Calculated properties

3C-SiC (space group F-43m), H dopant on a C site (H_C), charge state +1, off-site H (interstitial–vacancy-like), free-carrier scattering neglected, defect concentration 1×10²⁰ cm⁻³, 300 K, RTA by r2SCAN + T-matrix and Boltzmann transport (remark: this method missed its lab check on dopants that give free carriers; the defect's scattering is probably a little low; may not be converged in the phonon mesh) -> ν at 50% cumulative κL 1.9 THz, phonon MFP at 50% thermal conductivity accumulation 2800 nm
bixbyite In2O3 (space group Ia-3), Hf on In's site, C2-symmetric In site, charge +1, no free-carrier scattering, 1e20 defects/cm³, 300 K, relaxation-time approximation by HSE06 (partly with r2SCAN force constants) + T-matrix and Boltzmann transport (remark: the same calculation in r2SCAN missed its lab check on dopants that give free carriers; the defect's scattering is probably a little low) -> ν at 50% cumulative κL 1.5 THz, phonon MFP at 50% thermal conductivity accumulation 120 nm